crystal & space group & functional & bulk elastic modulus [GPa] \\
\hline
AuPt$_2$CaO$_6$ & Cmmm, orthorhombic & r²SCAN & 192 \\
Sb$_8$Se$_3$ & R$\bar{3}$m, rhombohedral & r2SCAN+D4 & 35 \\
La2CuScO6 (lanthanum copper scandium oxide) & P2_1/c, monoclinic & r2SCAN+U & 160 \\
Mn$_3$SbN & P$\bar{4}$m2, tetragonal & r²SCAN & 83 \\
ordered ZnSe$_{0.5}$S$_{0.5}$ & P$\bar{4}$m2, tetragonal & r²SCAN & 71 \\
VCrO$_3$ & R3c, rhombohedral & r2SCAN+U & 229 \\
AlZnCu$_2$ & P$\bar{3}$m1, trigonal & GGA-PBEsol & 126 \\
IrRhZr$_2$GeTe & Pmm2, orthorhombic & r²SCAN & 154 \\